First-principles data

Cd3Ag3Mg2 (P-6m2, no. 187), +1.6% uniaxial strain along [1-100]; r²SCAN; unit-cell parameter a 6.103 Å; c 4.775 Å; volumetric mass density 7.728 g cm⁻³; mean NN distance 2.956 Å; shortest center-to-vertex distance in the Mg coordination polyhedron 2.946 Å; largest Mg–ligand distance in the first coordination shell 3.063 Å
MoNb2O6 (P-31m, no. 162); r²SCAN; unit-cell parameter a 5.105 Å; c 4.504 Å; volumetric mass density 6.171 g cm⁻³; mean NN distance 2.017 Å
GaFeMnV (F-43m, no. 216), +3.6% uniaxial strain along [111]; PBEsol; unit-cell parameter a 5.723 Å; volumetric mass density 8.214 g cm⁻³; mean NN distance 2.450 Å; shortest center-to-vertex distance in the Mn coordination polyhedron 2.448 Å; largest Mn–ligand distance in the first coordination shell 2.567 Å; avg. transverse strain εT -0.865 %